Simulation summary

cubic W (tungsten) (Pm-3n, no. 223), V solute by r²SCAN (remark: this method missed its lab check on differences between solutes) -> equilibrium vacancy-mechanism diffusion activation energy Q, measured from its lowest-energy site 6.67 eV